With optB86b-vdW on r²SCAN geometries, we obtain for dissolved Al in HfC in Fm-3m (rich limits set by the pure elements or spontaneous vacancies, ignoring other compounds) (remark: the same calculation in r2SCAN missed its lab check; this route is in doubt) an equilibrium Ea for Hf-vacancy-assisted diffusion from the ground-state site, Hf-rich of 12.01 eV and an equilibrium activation energy Q for diffusion via Hf vacancies in the C-rich limit, measured from its lowest-energy site of 10.59 eV.